First-principles data

Q: What does PBEsol give for anatase TiO2 with 4 P_Ti + 1 Ti vacancy per 16 f.u. (lowest arrangement found, stress-free, space group P1, the ideal anatase cell's axes a ≤ b, single domain at 0 K and fixed strain) (remark: the same calculation in r2SCAN+rVV10 missed its lab check)?
A: The secant permittivity along a between ±1 MV/cm is 33.7, the field-induced polarization along a at 1 MV/cm (stiffer sense) is 2.77 μC cm⁻², the volumetric energy density on charging to 1 MV cm⁻¹ in the dielectrically stiffer sense along a is 1.33 J/cm³, the electric-field-induced polarisation at 1 MV/cm along the softer of the ±a directions is 3.03 μC cm⁻² and the energy storage density at 1 MV/cm along the a axis, in the softer sense is 1.49 J/cm³.

Task: estimate the PBEsol result for a (101) superlattice of rutile TiO2 and ZrO2 (2 and 2 cation planes in turn, stress-free, space group P21/c, the ideal rutile cell's axes, single domain at 0 K and fixed strain) (remark: the same calculation in r2SCAN+rVV10 missed its lab check; undoped rutile TiO2 comes out much too soft).
Answer: effective dielectric permittivity across the layers for a field swing of ±1 MV/cm 65.5, out-of-plane ΔP at E = 1 MV/cm 5.71 μC cm⁻² and out-of-plane ESD at 1 MV/cm 2.82 J/cm³

Task: estimate the PBEsol result for La/K co-doped perovskite SrHfO3 (1 La_Sr + 1 K_Sr per 8 f.u.) (lowest arrangement found, stress-free, space group Pm, pseudocubic axes a ≤ b ≤ c, single domain at 0 K and fixed strain) (remark: not checked against measurements).
Answer: dielectric constant along b between fields of ±1 MV/cm 31.1, induced polarisation along the b axis at 1 MV/cm 2.67 μC cm⁻² and energy storage density at 1 MV/cm along b 1.33 J/cm³

Task: estimate the r2SCAN+rVV10 with PBEsol's Born charges and ε∞ result for perovskite BaTiO3 with 2 La for Ba and 2 Ga for Ti in 8 formula units (one quasi-random cell, stress-free, space group Cm, pseudocubic axes a ≤ b ≤ c, single domain at 0 K and fixed strain) (remark: this method missed its lab check; seems to include a switch that may be irreversible; the cell is polar, so this may be a frozen ferroelectric's response).
Answer: secant permittivity along a between ±1 MV/cm 183, field-induced polarization along a at 1 MV/cm (stiffer sense) 9.49 μC cm⁻², volumetric energy density on charging to 1 MV cm⁻¹ in the dielectrically stiffer sense along a 3.86 J/cm³, electric-field-induced polarisation at 1 MV/cm along the softer of the ±a directions 22.76 μC cm⁻² and energy storage density at 1 MV/cm along the a axis, in the softer sense 3.80 J/cm³

Task: estimate the r2SCAN+rVV10 with PBEsol's Born charges and ε∞ result for perovskite SrZrO3:Ga,F (1 Ga_Zr + 1 F_O per 8 f.u.) (lowest arrangement found, stress-free, space group P1, pseudocubic axes a ≤ b ≤ c, single domain at 0 K and fixed strain) (remark: not checked against measurements; the cell is polar, so this may be a frozen ferroelectric's response).
Answer: large-signal permittivity along c over ±1 MV/cm 34.3, electric polarisation induced by a 1 MV/cm field in the less polarisable sense of the c axis 2.94 μC cm⁻², volumetric energy density stored at a c-axis bias of 1 MV/cm of the stiffer polarity 1.46 J/cm³, change in c-axis polarization on applying 1 MV/cm along c with the softer polarity 2.95 μC cm⁻² and W_st at 1 MV/cm (field along the softer of ±c) 1.48 J/cm³

Q: What does LDA give for perovskite SrTiO3:Ba,Hf (6 Ba_Sr + 6 Hf_Ti per 8 f.u.) (one quasi-random cell, stress-free, space group Cm, pseudocubic axes a ≤ b ≤ c, single domain at 0 K and fixed strain) (remark: not checked against measurements; the cell is polar, so this may be a frozen ferroelectric's response; omits the quantum motion that keeps real SrTiO3 non-polar)?
A: The dielectric constant along b between fields of ±1 MV/cm is 55.9, the induced polarisation along the b axis at 1 MV/cm, in the stiffer sense is 4.66 μC cm⁻², the ESD at 1 MV/cm along b (stiffer bias polarity) is 2.28 J/cm³, the induced polarization along b at 1 MV/cm for the field polarity with the larger response is 5.05 μC cm⁻² and the energy-storage density W at E = 1 MV/cm (E ∥ b, softer polarity) is 2.54 J/cm³.

Task: estimate the PBEsol result for RP Sr4Hf3O10 ((001) film at 0% biaxial strain, space group P21/c, the ideal Ruddlesden-Popper cell's axes a ≤ b, single domain at 0 K and fixed strain) (remark: not checked against measurements; the Ruddlesden-Popper cell can't hold tilts that may lower it).
Answer: out-of-plane dielectric constant between fields of ±1 MV/cm 20.2, through-thickness polarization induced by a 1 MV/cm field 1.70 μC cm⁻² and stored energy density at an out-of-plane field of 1 MV/cm 0.85 J/cm³

Task: estimate the r2SCAN+rVV10 with PBEsol's Born charges and ε∞ result for perovskite BaTiO3:Na,F (1 Na_Ba + 1 F_O per 8 f.u.) (lowest arrangement found, stress-free, space group P1, pseudocubic axes a ≤ b ≤ c, single domain at 0 K and fixed strain) (remark: this method missed its lab check; functionals give different space groups; the cell is polar, so this may be a frozen ferroelectric's response).
Answer: secant permittivity along a between ±1 MV/cm 210, field-induced polarization along a at 1 MV/cm (stiffer sense) 16.64 μC cm⁻² and volumetric energy density on charging to 1 MV cm⁻¹ in the dielectrically stiffer sense along a 4.84 J/cm³